Compound, Space group, Theory, Result
Ag16GeSi, "C2/m, no. 12", r²SCAN, average distance d_avg from Ge to the 12 nearest atoms 2.895 angstrom; average distance d_avg from Si to the 12 nearest atoms 2.869 angstrom
GeRh6Sn2Ti3, "Immm, no. 71", r²SCAN, average distance d_avg from Ge to the 12 nearest atoms 2.712 angstrom